According to vdW-DF2, In4IrPtSr2 [Amm2, orthorhombic] has a volume per atom of 27.3 Å^3/atom.